Simulation summary

At the PBEsol level, the band of the O-H stretch of weakly hydrogen-bonded OH bonded to Si (one mode per cell) at the reacting site after the step O-H* + Hf(OMe)4 → O-Hf(OMe)3* + MeOH on α-cristobalite SiO2(101) surface with 4.9 single silanol groups per nm² (A_cell = 1.6 nm²) (remark: such values missed their lab check in r2SCAN+rVV10; the product may have lower forms) shows a harmonic wavenumber of 3574 1/cm.
According to PBEsol, Ni3Bi2Se2 [C2/m] (r2SCAN-optimized geometry, lattice parameters a > b > c) has a mean Fermi velocity vF of 5.48 ×10⁵ m/s.
At the r2SCAN+rVV10 level, ZrO2 in the centrosymmetric, antipolar orthorhombic Pbca structure (σ = 0) (remark: not checked against measurements) shows a total energy relative to the ferroelectric orthorhombic phase (Pca21) of -13.8 meV per formula unit.
According to r2SCAN molecular dynamics, one impact of a neutral 25 eV Ar atom on Si(100)-(2×1), with one F on each dimer atom (incident along the normal, aimed at a point 0.1 Å from the highest atom, which is F, on a line that passes 0.11 Å from F 1.5 Å above the top and 0.60 Å from Si at the top, slab at 0 K, depths below the host's highest atom, negative above it) (remark: one trajectory, not a mean) has a projectile depth at 88.1 fs of -1.86 Å, a projectile depth at 129.5 fs of -1.54 Å, a projectile depth at 213.5 fs of -1.41 Å, a projectile depth at 294.3 fs of -2.07 Å, a projectile depth at 387.3 fs of -3.48 Å and a projectile depth at 441.3 fs of -4.54 Å.
At the PBE0-D3(BJ)/SMD//B3LYP-D4 level, HCl-mediated Ga–P bond scission in the GaP model cluster GaCl2(H2O)-PH2 in water (3 additional explicit water molecules, 1 M preassociated etchant, incoming ligand binds to the metal first) (remark: this method missed its lab check; in ωB97M-V/SMD it lies below a neighboring minimum, so is no barrier from that side; includes the metal's uptake of water; the metal may hold too few waters) shows a TS3 free energy vs. free reactants (Ga-P bond rupture, 25 °C) of -11.7 kJ/mol.
At the r2SCAN-D4//ωB97X-D3(BJ) level, the RhO(OH)⁺ + OH + 2e⁻ channel in electron ionization of gas-phase RhO(OH)2 (remark: not checked against measurements) shows a thermochemical threshold at 0 K of 12.60 eV.
According to transition-state theory on ωB97M-V//PBE0-D3(BJ), the gas-phase reaction BH2(NHMe) → BH3 + HN=CH2 (remark: not checked against measurements; the saddle lies below the separated products) has a log10 of the HPL rate constant k∞ in s⁻¹ at 200 °C of -13.1, a log10 of the HPL rate constant k∞ in s⁻¹ at 300 °C of -8.5 and a log10 of the HPL rate constant k∞ in s⁻¹ at 400 °C of -5.2.
At the optB88-vdW//rev-vdW-DF2 level, the Langmuir–Hinshelwood reaction Si2H6* + F* → SiH3SiH2* + HF* on the Si termination of PtSi(011) (axis convention b < a < c) (remark: the same calculation in rev-vdW-DF2 missed its lab check; only an estimate, as no saddle converged) shows an activation energy Ea (reference: reactants adsorbed separately) of 1.27 eV.
At the r2SCAN level, Ag on Rh's site at the coherent twin boundary on (111) in Rh [Fm-3m] (remark: this method missed its lab check) shows a Δγ per 1% of sites (dilute random solution estimate) of -0.9 mJ/m².
At the CCSD(T)//ωB97X-D3(BJ) level, gaseous MoF(OH) (name: fluoro(hydroxo)molybdenum) (remark: not checked against measurements) shows a VIE of 8.39 eV, an adiabatic ionization energy of 7.84 eV and a vertical first electron affinity of 0.87 eV.
According to ωB97X-D3(BJ), gaseous RuCl2(CO)2 has an electric dipole magnitude of 1.13 D.
At the transition-state theory on optB88-vdW//r2SCAN+rVV10 level, HfI4 adsorbed on bare Mo(110) (1.12 nm² cell, gas at 10 Pa) (remark: not checked against measurements) shows a log10(equilibrium coverage) of the molecularly adsorbed species at 250 °C, as a fraction of sites and with reactions neglected of 0.0.
At the ωB97M-V//ωB97X-D3(BJ) level, the reactant complex of the gas-phase ligand exchange MoF6 + Al(CH3)3 → Mo(CH3)F5 + Al(CH3)2F (singlet) (remark: not checked against measurements) shows a 298 K enthalpy referenced to the isolated reactants of -18.2 kJ/mol.
According to RPBE//rev-vdW-DF2, WOCl(a) → WO(a) + Cl(a) on the W(110) facet (remark: this method puts whole depositions too far uphill) has a ΔrE for separately adsorbed species of 0.67 eV.
According to ωB97M-V//ωB97X-D3(BJ), the gas-phase dissociation P(tBu)Cl2 → P(tBu)Cl + Cl (remark: not checked against measurements) has a bond dissociation energy (BDE) at 0 K of 3.56 eV.
According to r2SCAN-D4//ωB97X-D3(BJ), the gas-phase ion-pair formation e⁻ + GeCl2(OtBu) → GeCl2⁻ + OtBu⁺ (rearranged) + e⁻ (remark: not checked against measurements) has a thermochemical threshold at 0 K of 6.20 eV.